Simulation summary

At the DFT-PBEsol level, beryllium telluride in P4₂/mnm shows a volume per atom of 23 A^3/atom.
According to DFT-HSE06, Ga₂MnS₂Se₂ in P1 has a volume per atom of 24 A^3/atom.